DFT results

Crystal; Space group; System; Functional; Result
PtSnS2; Pmc21, #26; no spin; r2SCAN+rVV10; volume 20.4 A^3/atom
KCeCl3; Pnma, #62; -; r2SCAN+U; volume 30.2 A^3/atom
Tl2S; P63/mmc; scheme: MBD-FI, parts: layers; HSE06+MBD-FI (on r2SCAN+rVV10's structures, with its gain from restacking); HSE06+MBD-FI exfoliation energy 18.2 meV Å⁻²
Mo3Ag2Si5; P4/nmm, #129; -; r2SCAN; "crystal density 7.46 g/cm3; formation energy with respect to competing phases 122 meV per atom; E_coh 4.84 eV per atom; total DOS at the Fermi energy 0.38 per eV per atom"
CF-type monocalcium aluminate; -; -; HSE06; calculated energy gap 6.75 eV
Sc2S3; Immm; -; r2SCAN+rVV10; magnetic moment per atom 0.00 μB/atom
YBi2SbTe6; F222, #22; -; r2SCAN+rVV10; magnetic moment per atom 0.00 μB/atom
Ca2Pd2O5; Pbam, #55; -; r2SCAN; E_f -1.77 eV per atom